* AgGe2P3 (Cc): PET-MAD-S 1.6 (machine-learned potential) atomic volume 21.1 A^3/atom